DFT results

rev-vdW-DF2 gives orthorhombic Sn2C3 in Imm2 an electronic density of states near the Fermi level (within about 0.2 eV) of 0.227 states/eV per atom.